Computed values

[DFT (r2SCAN)] TiTaN2 (I4_1/amd), H bound to the N vacancy (remark: not checked against measurements; the real crystal is probably full of vacancies, unlike this ideal one): log10 of the vacancy concentration per host atom required to trap 50% of the H at 100 °C = -32.6, log10 of the vacancy concentration per host atom required to trap 50% of the H at 400 °C = -18.2, log10 of the vacancy concentration per host atom required to trap 50% of the H at 800 °C = -11.6